Computed values

r2SCAN+rVV10 predicts that a neutral Zn-on-Sc antisite (ZnSc) in hexagonal Sc-Co-Zn compound Sc₃Co₂Zn₃ [P6̄2m] (24 atoms per supercell, pure elements as reference) has a defect formation energy of 1.23 eV. hybrid DFT (HSE06) predicts that a neutral O vacancy (VO) (site 1 of 3) in monoclinic NiSe₂O₅ [C2/c] (32 atoms per supercell, pure elements as reference) has a defect formation energy of 1.69 eV. SevenNet-0 (machine-learned potential) predicts that a neutral N interstitial (Nᵢ) in tetragonal Ca-Zn-Al compound CaZn₄Al₂ [I4/mmm] (28 atoms per supercell, pure elements as reference) has a defect formation energy of 0.19 eV. SOGGA gives a neutral Se-on-Te antisite (SeTe) in trigonal MgCd₂Se₂Te [P3m1] (24 atoms per supercell, pure elements as reference) a defect formation energy of -0.45 eV. DFT (r2SCAN) predicts that a neutral Ti vacancy (VTi) in orthorhombic Ti-W-Co-Pt compound TiWCoPt [Pmmm] (32 atoms per supercell, pure elements as reference) has a defect formation energy of 3.41 eV. hybrid DFT (HSE06) predicts that a neutral Pd-on-La antisite (PdLa) in tetragonal lanthanum palladium indium silicide La₂Pd₃InSi₄ [P4̄m2] (30 atoms per supercell, pure elements as reference) (remark: doubtful: it includes the strain energy of another functional's geometry) has a defect formation energy of 3.93 eV. BEEF-vdW predicts that a neutral Na vacancy (site 1 of 2) in Na3GaI4 [I4/mmm] (32-atom cell, from the pure elements) (remark: doubtful: it includes the strain energy of another functional's geometry) has a defect formation energy of 2.56 eV. DFT (r2SCAN) predicts that a neutral Pb vacancy (VPb) in tetragonal Cs₂PbCl₂At₂ [I4/mmm] (35 atoms per supercell, pure elements as reference) has a defect formation energy of 3.68 eV. hybrid DFT (HSE06) gives a neutral Bi-on-Sb antisite (BiSb) (site 1 of 2) in triclinic Y₆As₂Sb₃Bi [P1̄] (36 atoms per supercell, pure elements as reference) (remark: doubtful: it includes the strain energy of another functional's geometry) a defect formation energy of 0.58 eV. N12 predicts that a neutral Al vacancy (site 3 of 3) in MgLa2Zn3Al4 [P-4m2] (30-atom cell, from the pure elements) (remark: doubtful: it includes the strain energy of another functional's geometry) has a defect formation energy of 1.23 eV. DFT (PBEsol) predicts that a neutral Ni vacancy (14-fold site) in RuPt2Ni2Al5 [P4mm] (40-atom cell, from the pure elements) has a defect formation energy of 1.35 eV. DFT (r2SCAN) predicts that a neutral Hf vacancy in Y2HfRh2 [P4/mbm] (30-atom cell, from the pure elements) has a defect formation energy of 1.74 eV.